Computed values

[r²SCAN+D3(BJ)] VSnPtSe6 [Cm], spins alternating (010) planes: magnetic moment per atom = 0.00 Bohr magnetons per atom
[OFR2] La4GeAsSe2 [P2/m]: calculated bandgap energy = 0.00 eV
[SCAN+rVV10] tetragonal NaBaAgHfS4 [I-4]: harmonic mean of the directional hole effective masses = 0.904 m0
[HSE06+D3] monoclinic S [C2/c]: cell length a = 12.88 Å, unit-cell parameter b = 10.49 Å, c = 8.701 Å, crystal density = 1.901 g cm⁻³, mean nearest-neighbour distance = 2.027 Å, lattice parameter β (conventional cell) = 107.6 °; vs measured: S (α, orthorhombic, Fddd): density 2 g/cm³
[PBEsol+D3(BJ)] orthorhombic indium telluride (In2Te) [Fmm2], +3.6% [100]/[010] shear strain: mean density of states in a window of roughly ±0.2 eV centred on E_F = 0.322 states/eV per atom, Fermi velocity averaged over the Fermi surface = 6.869 10⁵ m/s
[rev-vdW-DF2] TaTi2Se4Te2 [P3m1], +1% biaxial strain in the (0001) plane: calculated bandgap energy = 0.00 eV
[PBEsol+DMFT] tetragonal intermetallic WCo3CuAl3 [P4mm]: long-time d-shell moment in the paramagnet (maximum over sites) = 1.245 μB, instantaneous d-shell moment (maximum over sites) = 1.712 μB, quasiparticle mass renormalisation = 2.519
[r2SCAN meta-GGA] Cu4Zn3 [I4/mmm]: volume = 12.4 A^3/atom
[mBEEF] MAX-phase Mo2GaC, +6.75% [1-100]/[11-20] shear strain: mean density of states in a window of roughly ±0.2 eV centred on E_F = 0.552 states/eV per atom
[r2SCAN meta-GGA] MnCd2 [P4/mmm] (remark: not the ground state): mean density of states in a window of roughly ±0.2 eV centred on E_F = 0.503 states/eV per atom, Fermi velocity averaged over the Fermi surface = 6.996 10⁵ m/s, spin polarization near the Fermi level = -40.79 %, G_VRH = 26.97 GPa, modulus of elasticity (Hill average) = 69.33 GPa, C11 = 102.1 GPa
[PET-OMat-S (machine-learned potential)] tetragonal intermetallic Fe7Pb [I4/mmm]: bulk modulus = 120 GPa
[HSEsol] hexagonal niobium molybdenum carbide (NbMoC2) [P-6m2]: lowest zone-center optical phonon frequency (negative if imaginary) = 187.4 cm⁻¹
[HSE06 hybrid DFT] K2MnGeF6 [R-3], -1% biaxial strain in the (0001) plane: cell length a = 6.048 Å, c = 14.91 Å, crystal density = 3.373 g cm⁻³, mean nearest-neighbour distance = 2.242 Å, distance from fluorine to the closest atom in its first coordination shell = 2.114 Å, longest F–neighbour distance in the first coordination sphere = 2.221 Å
[MACE-MPA-0+D3(BJ) (machine-learned potential)] triclinic C4H8N3O4P [P1]: formation energy = -0.81 eV atom⁻¹
[DFT (PBEsol)] cubic Mg6BiSbN [F-43m], biaxially strained by +3% in the (001) plane, cell otherwise fixed: mean density of states in a window of roughly ±0.2 eV centred on E_F = 0.365 states/eV per atom, strain-induced change in total energy = 11.31 meV per atom, ⟨σ_∥⟩ (tension positive) = 2.924 GPa
[DFT (PBEsol)] Rb3K2LiAs2 [R-3m]: calculated bandgap energy = 0.54 eV
[DFT-LDA] monoclinic SO3 [P2_1/c], biaxial ε_∥ = +2%, (001) plane: calculated bandgap energy = 5.42 eV
[OFR2] orthorhombic vanadium niobium tungsten selenide (VNb2WSe8) [Pmm2] (remark: doubtful): spin polarization near the Fermi level = -14.44 %
[r2SCAN meta-GGA] tetragonal LaAlOSe2 [P4/nmm]: crystal density = 5.344 g cm⁻³, mean nearest-neighbour distance = 2.354 Å, cell length a = 4.025 Å, c = 13.03 Å, average distance from the Al site to its 6 nearest neighbors = 2.692 Å
[PET-MAD-S 1.6 (machine-learned potential)] hexagonal radium iridium nickel selenide (RaIrNiSe6) [P-6m2] (remark: doubtful: it relaxed to a cell whose proportions differ from the given one's by over 8%): volume = 26.0 A^3/atom
[LAK] Zn2SeS [P-4m2]: effective mass of electrons = 0.18 m0
[DFT (PBEsol)] Zr3SnN [Cmcm], on the lattice of Ti3SnN: mean nearest-neighbour distance = 2.261 Å, average distance from the Zr site to its 2 nearest neighbors = 2.139 Å
[MACE-MPA-0 (machine-learned potential)] monoclinic cadmium bismuth oxide (CdBi2O4) [C2/m] (remark: without LO-TO splitting): highest phonon wavenumber at q = 0 (without LO–TO splitting) = 498 cm⁻¹
[DFT-LDA] orthorhombic intermetallic Co2Au3In2Bi [Pmm2], at a pressure of 12 GPa: magnetic moment per atom = 0.16 Bohr magnetons per atom